First-principles data

HSE06 on r²SCAN geometries gives an O atom (neighbours Zn at 2.01 Å (which has 4 O), Zn at 2.01 Å (4 O), In at 2.15 Å (6 O), In at 2.24 Å (6 O); 2.38 Å from the defect) at an O vacancy (charge +2; the missing O was bonded to 2 In and 1 Zn; nearest metals In at 2.0 Å, In at 2.1 Å, Zn at 2.3 Å, Ga at 3.1 Å and Zn at 3.2 Å) in reduced-density amorphous InGaZnO₄ (ρ = 5.24 g cm⁻³) (remark: such values missed their lab check; a learned potential made the glass; includes a lasting rearrangement of the glass) a ¹⁷O quadrupolar coupling constant C_Q of -2.30 MHz and a quadrupolar asymmetry of 0.68.